Calculated properties

[r2SCAN meta-GGA] SrZn₂Sb₂ (strontium zinc antimonide) in Pnma: ΔEf = -0.58 eV per atom
[r²SCANh] KLa₂NbO₆ (potassium lanthanum niobium oxide) in P2₁/c: ΔEf = -3.23 eV per atom
[r2SCAN meta-GGA] CeFeSi-type GdTiGe: ΔEf = -0.79 eV per atom
[r²SCAN+rVV10] Pb₂Bi₂Te₅ (lead bismuth telluride) in P3m1: ΔEf = -0.34 eV per atom; vs experiment: Pb2Bi2Te5 (P-3m1): formation enthalpy -225 kJ/mol
[r2SCAN meta-GGA] Ca-Ni-Zn compound CaNiZn in P6₃/mmc: ΔEf = -0.17 eV per atom
[r2SCAN meta-GGA] RbK₃Cl₅ (rubidium potassium chloride) in C2/m: ΔEf = -1.98 eV per atom
[HSE06 hybrid DFT] Cu₂AlBS₄ in I4̄2m: ΔEf = -0.67 eV per atom
[optB86b-vdW] Pb₂BrF₃ in Pmn2₁: ΔEf = -2.02 eV per atom
[r2SCAN meta-GGA] YScGe in Pnma: ΔEf = -0.85 eV per atom
[r2SCAN meta-GGA] Cs₂Hg₃F₆ (cesium mercury fluoride) in I4/mmm: ΔEf = -1.81 eV per atom
[r²SCANh] Li₄TiO₄ (lithium titanium oxide) in Fmm2: ΔEf = -2.56 eV per atom
[r2SCAN meta-GGA] Pd-Cu-Zn compound Pd₂CuZn in P4/mmm, no spin: ΔEf = -0.41 eV per atom
[r2SCAN meta-GGA] K2GeO2F2 in I4/mmm: ΔEf = -2.32 eV per atom
[DFT (PBE)] LuMn2Ge2 in I4/mmm: ΔEf = -0.42 eV per atom
[r2SCAN meta-GGA] Cu₂O(SeO₄) in C2/m: ΔEf = -0.65 eV per atom
[r²SCAN+U] NaNi₂F₆ (sodium nickel fluoride) in Imm2: ΔEf = -2.26 eV per atom
[DFT (PBEsol)] Li₄GeO₄ in Cmcm: ΔEf = -2.03 eV per atom
[r²SCAN+rVV10] LaBi2I5 in P21/m: ΔEf = -1.03 eV per atom
[r2SCAN meta-GGA] Mn-Ni-Be compound MnNi₂Be in P4/mmm: ΔEf = -0.36 eV per atom
[r²SCAN+D4] ScAsO₃ in R3c: ΔEf = -2.37 eV per atom
[DFT (PBEsol)] CuO in P42/mmc: ΔEf = -0.61 eV per atom; vs experiment: CuO (tenorite, C2/c): formation enthalpy -157.3 kJ/mol, or -0.8152 eV/atom (298 K)
[r2SCAN meta-GGA] Cs₃AgO₂ (cesium silver oxide) in C2/c: ΔEf = -1.02 eV per atom
[r2SCAN meta-GGA] EuScReH₆ (europium scandium rhenium hydride) in F4̄3m: ΔEf = -0.53 eV per atom
[optB86b-vdW] KZnSb (potassium zinc antimonide) in P6₃/mmc: ΔEf = -0.42 eV per atom
[r²SCAN+U] Tl₄Cr₈O₂₅ (thallium chromium oxide) in Cm: ΔEf = -1.58 eV per atom
[r²SCAN+rVV10] CsAgMg₂Te₃ (cesium silver magnesium telluride) in P4₂/mmc: ΔEf = -0.86 eV per atom
[r2SCAN meta-GGA] Sc₃FeC₄ (scandium iron carbide) in Immm: ΔEf = -0.50 eV per atom
[r2SCAN meta-GGA] CsTaS₃ (cesium tantalum sulfide) in Pna2₁: ΔEf = -1.37 eV per atom
[r²SCAN+rVV10] KCr₃O₈ (potassium chromium oxide) in C2/m: ΔEf = -2.08 eV per atom
[r2SCAN meta-GGA] La2PtP2 in P63/mmc: ΔEf = -1.65 eV per atom
[r2SCAN meta-GGA] LuN in Fm-3m: ΔEf = -2.07 eV per atom; vs experiment: formation enthalpy -339 kJ/mol (rock salt)
[DFT (PBE)] Ba₂TeBr₂Cl in I4/mmm: ΔEf = -2.03 eV per atom